DFT results

Cu2Mo3O12 in R-3c, bands: r2scan; constrained RPA (on r2SCAN's bands without spin); U_cRPA (frontier d bands) 1.9 eV; JH (cRPA, frontier d bands) 0.29 eV; frontier d-band interaction-to-bandwidth ratio U/W (cRPA) 3.65; ratio of the intersite electron-transfer energy cost to the hopping-induced orbital broadening 3.65
CuCl2 in Pnnm, no. 58, bands: r2scan; constrained RPA (on r2SCAN's bands without spin); U_cRPA (frontier d bands) 2.3 eV; frontier d-band interaction-to-bandwidth ratio U/W (cRPA) 3.82; ratio of the intersite electron-transfer energy cost to the hopping-induced orbital broadening 3.63